First-principles data

Formula & Symmetry & Method & Remark & Result \\
\hline
LaPdPtIn & #187 & r2SCAN & - & elastic constant (C11) 160 GPa; elastic constant (C12) 93.0 GPa; elastic constant (C13) 66.5 GPa; elastic constant (C33) 123 GPa; elastic constant (C44) 32.3 GPa \\
Na2FeU2(C2O4)6·4H2O & #2 & r²SCAN+U & - & elastic constant (C44) 15.7 GPa; elastic constant (C55) 12.6 GPa; elastic constant (C66) 13.2 GPa; elastic constant (C14) 1.6 GPa; elastic constant (C15) -2.6 GPa; elastic constant (C16) -3.4 GPa \\
InAs3 & #166 & r2SCAN & - & elastic constant (C11) 106 GPa; elastic constant (C12) 43.3 GPa; elastic constant (C13) 25.8 GPa; elastic constant (C33) 61.3 GPa; elastic constant (C44) 12.3 GPa; elastic constant (C14) -0.2 GPa \\
Sc8C3NSe3 & #166 & r2SCAN & - & elastic constant (C11) 236 GPa; elastic constant (C12) 65.2 GPa; elastic constant (C13) 59.3 GPa; elastic constant (C33) 207 GPa; elastic constant (C44) 83.4 GPa; elastic constant (C14) -13.2 GPa \\
β-TaON & - & r2SCAN & - & elastic constant (C11) 474 GPa; elastic constant (C12) 195 GPa; elastic constant (C13) 162 GPa; elastic constant (C22) 570 GPa; elastic constant (C23) 192 GPa; elastic constant (C33) 504 GPa \\
Ti4CN3 & P2/c & r2SCAN & - & elastic constant (C46) 14.0 GPa \\
SrIr4B4 & #86 & r2SCAN & - & elastic constant (C16) 23.3 GPa \\
WO3N2H4 & #154 & r²SCAN+U+rVV10 & - & elastic constant (C11) 83.4 GPa; elastic constant (C12) 26.8 GPa; elastic constant (C13) 7.0 GPa; elastic constant (C33) 95.4 GPa; elastic constant (C44) 12.7 GPa; elastic constant (C14) -1.2 GPa \\
Na6H5F & #12 & r2SCAN & - & elastic constant (C46) -1.6 GPa \\
Nb3O7F & #8 & r2SCAN & - & elastic constant (C44) 58.7 GPa; elastic constant (C55) 59.0 GPa; elastic constant (C66) 108 GPa; elastic constant (C15) -1.9 GPa; elastic constant (C25) 2.5 GPa; elastic constant (C35) -1.0 GPa \\
Ba4Ge2O & #11 & r2SCAN & elastically unstable & elastic constant (C11) 53.0 GPa; elastic constant (C12) 7.8 GPa; elastic constant (C13) 15.6 GPa; elastic constant (C22) 31.6 GPa; elastic constant (C23) 10.7 GPa; elastic constant (C33) 53.0 GPa \\
C17H12Cl2N2O2Pb & #2 & r²SCAN+rVV10 & - & elastic constant (C24) 1.5 GPa; elastic constant (C25) 1.4 GPa; elastic constant (C26) 1.8 GPa; elastic constant (C34) 0.5 GPa; elastic constant (C35) 0.5 GPa; elastic constant (C36) 0.0 GPa \\
LaY5Al6 & #71 & r2SCAN & - & elastic constant (C44) 64.8 GPa; elastic constant (C66) 64.5 GPa \\
C4H6FN3Zn & #122 & r²SCAN+rVV10 & - & elastic constant (C11) 83.1 GPa; elastic constant (C12) 15.4 GPa; elastic constant (C13) 28.0 GPa; elastic constant (C33) 50.2 GPa; elastic constant (C44) 11.4 GPa; elastic constant (C66) 2.3 GPa \\
Ti3Ge & #63 & r2SCAN & - & elastic constant (C11) 173 GPa; elastic constant (C12) 100 GPa; elastic constant (C13) 100 GPa; elastic constant (C22) 180 GPa; elastic constant (C23) 86.6 GPa; elastic constant (C33) 230 GPa \\
Ru2WAl & P4/mmm & r2SCAN & - & elastic constant (C11) 411 GPa; elastic constant (C12) 191 GPa; elastic constant (C13) 217 GPa; elastic constant (C33) 389 GPa; elastic constant (C44) 173 GPa; elastic constant (C66) 169 GPa \\
Sr3AsN & Pm-3m & r²SCAN+rVV10 & - & elastic constant (C11) 126 GPa; elastic constant (C12) 17.9 GPa; elastic constant (C44) 38.1 GPa \\
Mg2InTaN4 & I-42m & r2SCAN & - & elastic constant (C11) 199 GPa; elastic constant (C12) 118 GPa; elastic constant (C13) 113 GPa; elastic constant (C33) 176 GPa; elastic constant (C44) 88.9 GPa; elastic constant (C66) 86.9 GPa \\
Ni3Cu4Zn & #12 & r2SCAN & - & elastic constant (C46) -36.4 GPa \\
V8MoRu2 & #12 & r2SCAN & - & elastic constant (C11) 323 GPa; elastic constant (C12) 178 GPa; elastic constant (C13) 194 GPa; elastic constant (C22) 351 GPa; elastic constant (C23) 183 GPa; elastic constant (C33) 323 GPa \\
Sc5TiRh6 & Cmmm & r2SCAN & - & elastic constant (C44) 57.7 GPa; elastic constant (C55) 58.1 GPa; elastic constant (C66) 40.4 GPa \\
La5YAg6 & #65 & r2SCAN & - & elastic constant (C11) 82.7 GPa; elastic constant (C12) 38.1 GPa; elastic constant (C13) 48.7 GPa; elastic constant (C22) 83.8 GPa; elastic constant (C23) 48.5 GPa; elastic constant (C33) 74.2 GPa \\
Ca2MgCu3Ga4 & #115 & r2SCAN & - & elastic constant (C11) 93.9 GPa; elastic constant (C12) 48.8 GPa; elastic constant (C13) 59.7 GPa; elastic constant (C33) 104 GPa; elastic constant (C44) 38.8 GPa; elastic constant (C66) 36.3 GPa \\
Ca2Rh2In & #15 & r2SCAN & - & elastic constant (C11) 117 GPa; elastic constant (C12) 45.7 GPa; elastic constant (C13) 68.6 GPa; elastic constant (C22) 94.6 GPa; elastic constant (C23) 48.1 GPa; elastic constant (C33) 122 GPa \\